DFT results

With DFT-r2SCAN, we obtain for YIn2Sn in P4/mmm a hyperbolic bandwidth of 0.00 eV and a mean ε2 over 800–2500 nm (interband only, no Drude term) of 45.

With DFT-r2SCAN, we obtain for Sc6Mg5Ag in Cmmm a hyperbolic bandwidth of 0.00 eV and a mean ε2 over 800–2500 nm (interband only, no Drude term) of 24.

With DFT-r2SCAN, we obtain for BaAg2AuZn in Imm2 a hyperbolic bandwidth of 0.00 eV and a mean ε2 over 800–2500 nm (interband only, no Drude term) of 29.

With DFT-r2SCAN, we obtain for CaNiGa$_{5}$ in P4/mmm a hyperbolic bandwidth of 0.00 eV and a mean ε2 over 800–2500 nm (interband only, no Drude term) of 44.

With DFT-r2SCAN, we obtain for Sc$_{8}$SnS$_{4}$ in I4/m a hyperbolic bandwidth of 0.00 eV and a mean ε2 over 800–2500 nm (interband only, no Drude term) of 36.

With DFT-r2SCAN, we obtain for LuRuH$_{4}$ in Ama2 a hyperbolic bandwidth of 1.51 eV and a mean ε2 over 800–2500 nm (interband only, no Drude term) of 2.2.

With DFT-r2SCAN, we obtain for Ba$_{5}$Mg$_{4}$Au$_{4}$ in I4/m a hyperbolic bandwidth of 0.00 eV and a mean ε2 over 800–2500 nm (interband only, no Drude term) of 38.

Calculations on Ba$_{3}$Au$_{2}$Al$_{4}$ in C2/m with DFT-r2SCAN yield a hyperbolic bandwidth of 0.00 eV and a mean ε2 over 800–2500 nm (interband only, no Drude term) of 32.

Calculations on Sc$_{6}$SbS$_{4}$ in Cmcm with DFT-r2SCAN yield a hyperbolic bandwidth of 0.00 eV and a mean ε2 over 800–2500 nm (interband only, no Drude term) of 38.

Calculations on YCuGa2 in R-3m with DFT-r2SCAN yield a hyperbolic bandwidth of 0.00 eV and a mean ε2 over 800–2500 nm (interband only, no Drude term) of 20.

Calculations on Mg$_{9}$ZnGa$_{2}$ in P4/mmm with DFT-r2SCAN yield a hyperbolic bandwidth of 0.00 eV and a mean ε2 over 800–2500 nm (interband only, no Drude term) of 50.

Calculations on MgAgGa in P$\bar{6}$2m with DFT-r2SCAN yield a hyperbolic bandwidth of 0.00 eV and a mean ε2 over 800–2500 nm (interband only, no Drude term) of 58.